Computed values

- UCs2As2S6 (C2/m): r2SCAN+rVV10 E_hull 98 meV atom⁻¹, energy of cohesion 3.91 eV/atom, mass per unit volume 4.08 g/cm³, SOC-corrected formation energy -1.004 eV/atom
- Ru2SrGe3 (Cmcm): r2SCAN ⟨V_Bader⟩(Sr) 18.8 Å^3, ⟨V_Bader⟩(Ru) 18.7 Å^3, ⟨V_Bader⟩(Ge) 18.2 Å^3
- C4H2O4Pb (P21/c): r2SCAN+rVV10 shifted to the HSE06 gap refractive index at 589 nm in a direction 9° from the a axis 1.85, refractive index along the b axis at 589 nm 1.86, refractive index at 589 nm nearly normal to the ab plane 2.02
- C10H6BrN3S (P-1): r2SCAN+rVV10 nearest-neighbour C–H distance 1.08 Å, first-neighbor distance r(N–N) 1.29 Å, first-neighbor distance r(C–C) 1.36 Å, nearest-neighbour C–N distance 1.37 Å, nearest-neighbour C–S distance 1.72 Å, nearest-neighbour C–Br distance 1.87 Å